First-principles data

Within DFT-r2SCAN, η-W4Co2C is found to have a sizes of spin moments (with spin-orbit coupling, Co) of 0.95 μB and a net spin moment (with spin-orbit coupling) of 1.76 μB per formula unit.
RbK3In2Br6 (space group C2/m) was studied in r2SCAN + SOC, where its valence spin splitting equals 0.00 meV, its valence spin splitting coefficient α equals 0.00 eV Å, its conduction spin splitting equals 0.00 meV and its conduction spin splitting coefficient α equals 0.00 eV Å.
Sc4NiZn2Ga (space group R-3m) was studied in DFT-r2SCAN, where its mean Bader charge (Sc) equals 1.45 e, its mean Bader charge (Ni) equals -1.82 e, its mean Bader charge (Zn) equals -1.23 e and its mean Bader charge (Ga) equals -1.54 e.
Within r2SCAN+rVV10, Bi2AsS2 (space group C2/m) is found to have an elastic constant (C46) of 2.7 GPa.